Simulation summary

NiRu9 (space group No. 187)
functional: LDA (VWN)
density of states within about 0.2 eV of the Fermi energy: 0.919 states/eV per atom

Ba3GaIn2Mg3 (space group No. 189)
functional: HSE
density of states within about 0.2 eV of the Fermi energy: 0.782 states/eV per atom

HfTe6TiV (space group No. 156), +1.6% biaxial (0001) strain at constant perpendicular cell length
functional: rev-vdW-DF2
density of states within about 0.2 eV of the Fermi energy: 0.579 states/eV per atom
spin polarisation near the Fermi level: 41.03 %
largest on-site spin moment: 1.409 μB
elastic strain energy: 4.176 meV per atom
⟨σ∥⟩ (tension positive): 1.480 GPa

Co5Zr (space group No. 191)
functional: WC
density of states within about 0.2 eV of the Fermi energy: 1.462 states/eV per atom
spin polarisation near the Fermi level: -68.33 %
largest on-site spin moment: 1.408 μB

SrZn5Bi4 (space group P-3m1)
functional: mTASK
density of states within about 0.2 eV of the Fermi energy: 0.184 states/eV per atom

IrPtNiSi3 (space group Pmm2)
functional: HSE
density of states within about 0.2 eV of the Fermi energy: 0.264 states/eV per atom

Ir3Se2Te4 (space group No. 12), -0.75% [100] uniaxial strain
functional: HSE
density of states within about 0.2 eV of the Fermi energy: 0.145 states/eV per atom

diniobium carbide (space group No. 164), +3.6% [1-100]/[11-20] shear strain
functional: GGA-PBEsol
density of states within about 0.2 eV of the Fermi energy: 0.480 states/eV per atom
average Fermi velocity: 2.939 10⁵ m/s
elastic strain energy: 7.560 meV per atom
shear stress: 4.910 GPa